Calculated properties

NaLiZnGeSe$_4$ (space group No. 7) by PET-MAD-S 1.6 (machine-learned potential) (remark: doubtful: the cell and its end members may not have kept one structure) => ΔH$_{mix}$ relative to Li$_2$ZnGeSe$_4$ (Pc) and Na$_2$ZnGeSe$_4$ (Pc) 19.01 meV atom⁻¹